When the reaction Rh(cod)(Cp)* → Rh(cyclo[CCHCHCHCH])(cod)* + H* on Rh(111) precovered with 1.3 (Cp) per nm² (1.57 nm² cell, cod: 1,5-cyclooctadiene) is calculated with optB88-vdW//rev-vdW-DF2 (remark: the same calculation in rev-vdW-DF2 missed its lab check on clean surfaces' barriers), the ETS − EIS, with the adsorbed reactant as initial state is 0.21 eV and the transition-state destabilisation relative to the clean surface, both energies referenced to the gas (positive = less stable) is 0.05 eV.
When the decomposition of surface-bound CH3CHCH2 to surface-bound CH2CHCH2 and hydrogen adatom on Mo(111) is calculated with optB88-vdW//rev-vdW-DF2 (remark: the same calculation in rev-vdW-DF2 missed its lab check), the ETS − EIS, with the adsorbed reactant as initial state is 0.33 eV and the energy of the activated complex relative to the reactant in the gas phase is -1.13 eV.
We ran optB88-vdW//rev-vdW-DF2 on the reaction CH3C(CH2)NCCH2* → CH3C(CH2)N* + CH2C* on Si-terminated NiSi2(111) (remark: the same calculation in rev-vdW-DF2 missed its lab check) and found that its ETS − EIS, with the adsorbed reactant as initial state is 1.08 eV and its energy of the activated complex relative to the reactant in the gas phase is -1.33 eV.
When the decomposition of surface-bound AlH2Cl to surface-bound AlH2 and chlorine adatom on W(110) is calculated with r2SCAN+rVV10//rev-vdW-DF2 (remark: the same calculation in rev-vdW-DF2 missed its lab check; the barrier may be far too high, as the path may not begin at the reactant's lowest pose), the ETS − EIS, with the adsorbed reactant as initial state is 0.78 eV and the energy of the activated complex relative to the reactant in the gas phase is -3.08 eV.
We ran optB88-vdW//rev-vdW-DF2 on CCCCC* dissociation into CCCC* and C* on the Al-terminated RuAl(100) surface (remark: the same calculation in rev-vdW-DF2 missed its lab check; a much lower path may exist) and found that its ETS − EIS, with the adsorbed reactant as initial state is 2.04 eV.
We ran rev-vdW-DF2 on the reaction B2* → 2 B* on Al-terminated γ-TiAl(110) (remark: this method missed its lab check; the saddle has no imaginary mode on a rigid slab; the barrier may be too low, as DFT didn't follow the whole path) and found that its ETS − EIS, with the adsorbed reactant as initial state is 1.54 eV.
We ran optB88-vdW//rev-vdW-DF2 on the reaction Al(acac)* → Al* + acac* on Al/Ni-terminated NiAl(110) (acac: acetylacetonate) (remark: the same calculation in rev-vdW-DF2 missed its lab check) and found that its ETS − EIS, with the adsorbed reactant as initial state is 1.59 eV.
We ran rev-vdW-DF2 on the reaction AlH(Me-amd)* → AlH* + Me-amd* on Al/Rh-terminated RhAl(110) (Me-amd: N,N'-dimethylacetamidinate) (remark: this method missed its lab check; a much lower path may exist; DFT didn't follow the whole path) and found that its ETS − EIS, with the adsorbed reactant as initial state is 2.01 eV.